Computed values

cubic Cu (copper) (space group Fm-3m), Zr_Cu-C_i pair, 108-site supercell, 2.10 Å apart, sharing 4 host neighbours, C beside 5 Cu | r2SCAN meta-GGA | shortest carbon-copper distance 1.87 Å